When C12H10Cl2N2S2 (space group Cc) is calculated with r2SCAN+rVV10 shifted to the HSE06 gap, the refractive index n (λ → ∞) is 1.96, the ion-clamped dielectric constant is 3.83, the 589 nm refractive index is 2.06, the birefringence Δn at long wavelengths is 0.350, the double refraction for 589 nm light is 0.421 and the Abbe no. is 10.